| Formula | Space group | Case | Functional | Remark | Result |
|---|---|---|---|---|---|
| Ta2V | P4/mmm | - | HISS | - | theoretical band gap 0.0 eV |
| Ru2CoCuAl2(110) surface | P4/mmm | 8.2 Å thick | HSE06 | - | density of states within about 0.2 eV of the Fermi level 0.401 states/eV per atom |
| SrPt4In | F-43m | Al_In, 1-in-4 replacement | vdW-DF3-opt2 | - | density of states within about 0.4 eV of the Fermi level 0.457 states/eV per atom |
| ordered In0.8Al0.2P0.8Sb0.2(11-20) surface | Cm | 4.2 Å thick | r2SCAN+D3(BJ) | - | electron affinity 3.6 eV |
| La2NiAu2(010) surface | C2/m | 8.0 Å thick | WC | - | density of states within about 0.2 eV of the Fermi level 0.687 states/eV per atom |
| CaY2Se4(110) surface | Imma | 11.6 Å thick | HSE06 | - | theoretical smallest direct gap 2.488 eV |
| manganese mononitride(110) surface | I4/m | 5.3 Å thick | PBEsol+DMFT | - | largest lasting moment of a d shell in the paramagnet 1.023 μB; largest instantaneous moment of a d shell 2.240 μB; mass enhancement of the quasiparticles 2.060 |
| Hf3ZrFe4Cu2 | P1 | - | LDA | doubtful: it includes the strain energy of another functional's geometry | formation energy -0.2 eV per atom |
| YZr2Ga(001) surface | Cmcm | 8.3 Å thick | PBEsol | - | theoretical band gap 0.0 eV |
| L12 titanium trialuminide | - | - | LDA | - | density of states within about 0.4 eV of the Fermi level 0.553 states/eV per atom |
| Ga8Ge | C2/m | - | HSE12s | - | density of states within about 0.4 eV of the Fermi level 0.359 states/eV per atom |
| lanthanum orthoantimonate | C2/c | Ba_La, 1-in-8 replacement | r2SCAN | - | lattice constant a 7.217 Å; lattice constant b 11.43 Å; lattice constant c 5.114 Å; mean distance from the doped site to its 8 nearest neighbours 2.678 Å; change in volume per atom 1.594 % |
| BaGaSbF(101) surface | P4/nmm | 8.3 Å thick | optB86b-vdW | - | electron affinity 3.6 eV |
| Hf2Ni12P7 | P-6 | Ti substituting for Hf (15-fold site), 1 in 4 | r2SCAN+SOC | - | density of states within about 0.4 eV of the Fermi level 0.461 states/eV per atom |
| Zn2Sn2NAs3 | C2 | Si substituting for As (site 1 of 2), 1 in 12 | PBEsol | doubtful: the moment doesn't fit the electron count, so bands are partly filled on this k-mesh | net spin moment of the cell 0.571 μB; largest spin moment on one atom 0.124 μB |
| CrTiHfN3 | P3m1 | V_Cr^0, supercell size: 24 atoms | HSE06 | not the ground state | density of states within about 0.4 eV of the Fermi level 0.205 states/eV per atom; spin polarisation near the Fermi level -13.53 %; net spin moment of the cell 5.931 μB; largest spin moment on one atom 2.460 μB |